Computed values

ZrPdIn$_2$ (Cmcm, orthorhombic) by DFT-r2SCAN → field gradient Vzz (Zr) -1.99 ×10²¹ V/m², field gradient's asymmetry (Zr) 0.57, quadrupole coupling size (Zr) 8.47 MHz, highest NQR line (Zr) 2.41 MHz, field gradient Vzz (Pd) 4.21 ×10²¹ V/m², field gradient's asymmetry (Pd) 0.06
FeNi$_4$Ir$_2$ (C2/m, monoclinic) by DFT-r2SCAN → mean Bader basin volume (Fe) 9.4 Å³, mean Bader basin volume (Ni) 10.5 Å³, mean Bader basin volume (Ir) 16.3 Å³
Ni2Si3 (P63/mmc) by DFT-r2SCAN → mean Bader basin volume (Ni) 13.0 Å³, mean Bader basin volume (Si) 12.7 Å³
LaRhAg (Cmcm, orthorhombic) by DFT-r2SCAN → volume 22.3 Å³/atom
Sc4RhAu3 (Pmmm) by DFT-r2SCAN → unscreened plasma energy of free electrons 5.44 eV, least unscreened plasma energy over polarisations 5.07 eV, lowest plasmon 12.12 eV, plasmonic quality −ε1/ε2 at 633 nm 0.51, sunlight absorbed by an opaque piece 40 %, daylight through a 10 nm film 56 %
IrAsTe (P21/c) by DFT-r2SCAN → hole mass (at 11° from [101]) 0.23 m_e, hole mass (at 11° from [10−1]) 0.28 m_e, hole mass (along b) 0.75 m_e
selenospinel CuRh$_2$Se$_4$ by DFT-r2SCAN → interband ε2 (0.5 eV) 25, interband ε2 (0.75 eV) 16, interband ε2 (1 eV) 5.9, interband ε2 (1.25 eV) 8.9, interband ε2 (1.5 eV) 13, interband ε2 (2 eV) 14
CsTlAgBr$_3$ (P2$_1$/m, monoclinic) by r²SCAN+rVV10 → mean Bader basin volume (Cs) 38.4 Å³, mean Bader basin volume (Tl) 31.7 Å³, mean Bader basin volume (Ag) 22.1 Å³, mean Bader basin volume (Br) 38.5 Å³
Al(C$_4$O$_4$)(OH)·3H$_2$O (P$\bar{1}$, triclinic) by r²SCAN+rVV10 → elastic constant (C44) 21.7 GPa, elastic constant (C55) 14.9 GPa, elastic constant (C66) 11.2 GPa, elastic constant (C14) -3.7 GPa, elastic constant (C15) 1.3 GPa, elastic constant (C16) 6.8 GPa
ScZrAu (Pnma) by DFT-r2SCAN → mean Bader basin volume (Sc) 12.7 Å³, mean Bader basin volume (Zr) 16.6 Å³, mean Bader basin volume (Au) 34.8 Å³
K$_2$AgPbBr$_6$ (P2$_1$/c, monoclinic) by r²SCAN+rVV10 → states at the Fermi level per eV per atom of its element (Ag 4d) 0.32, states at the Fermi level per eV per atom of its element (Pb 6s) 0.32, states at the Fermi level per eV per atom of its element (Pb 6p) 0.037, states at the Fermi level per eV per atom of its element (Br 4p) 0.25
KPb$_2$F$_5$ (Cmcm, orthorhombic) by DFT-r2SCAN → mean Bader basin volume (K) 19.9 Å³, mean Bader basin volume (Pb) 23.6 Å³, mean Bader basin volume (F) 17.8 Å³
MnNi$_6$Zn (P$\bar{6}$m2, hexagonal) by DFT-r2SCAN → nearest neighbours (Ni–Ni) 2.46 Å, nearest neighbours (Mn–Ni) 2.51 Å, nearest neighbours (Ni–Zn) 2.51 Å
Sr$_2$Ca$_2$Mg$_3$ (Cmmm, orthorhombic) by DFT-r2SCAN → states at the Fermi level per eV per atom of its element (Sr 4d) 0.96, states at the Fermi level per eV per atom of its element (Ca 3d) 0.77
Ba$_2$CdThS$_5$ (Cmc2$_1$, orthorhombic) by r²SCAN+rVV10 → mean Bader basin volume (Ba) 26.3 Å³, mean Bader basin volume (Cd) 19.3 Å³, mean Bader basin volume (Th) 21.0 Å³, mean Bader basin volume (S) 30.3 Å³
KFeCr$_2$O$_8$ (C2/m, monoclinic) by r²SCAN+U → gap slope with pressure 16.4 meV/GPa, computed gap slope with log volume -0.41 eV, computed least direct gap slope with log volume -0.41 eV, log moment slope with log volume 0.03, hydrostatic bulk modulus 25.0 GPa
Sr$_3$Mg$_4$In$_4$ (Immm, orthorhombic) by DFT-r2SCAN → bulk modulus 36 GPa
Ho$_5$Bi$_3$ (Pnma, orthorhombic) by r²SCAN+rVV10 → mean Bader charge (Ho) 1.11 e, mean Bader charge (Bi) -1.86 e
RaPuCl$_6$ (R$\bar{3}$, rhombohedral) by r²SCAN+rVV10 → hole mass (in the ab plane) 28 m_e, hole mass (along c) 6.1 m_e
Zn2GaSn (I-42d) by DFT-r2SCAN → reflectance (450 nm) 72 %, reflectance (550 nm) 73 %, reflectance (633 nm) 70 %, reflectance (650 nm) 68 %
In(SeO$_3$)F (P$\bar{1}$, triclinic) by DFT-HSE06 → computed least direct gap 4.84 eV, computed band gap with spin-orbit coupling 4.57 eV
double perovskite Dy$_2$NiMnO$_6$ by r²SCAN+U → nearest neighbours (Mn–O) 1.90 Å, nearest neighbours (Ni–O) 2.02 Å, nearest neighbours (Dy–O) 2.23 Å
NaY$_2$PaS$_6$ (R3, rhombohedral) by r²SCAN+rVV10 → energy above hull 50 meV/atom, cohesive energy 5.56 eV/atom, density 4.09 g/cm³, formation energy with spin-orbit coupling -2.049 eV/atom
Ta4AuAlC2 (P-6m2) by DFT-r2SCAN → wavelength (dip in reflectance) 460 nm, reflectance (dip in reflectance) 42 %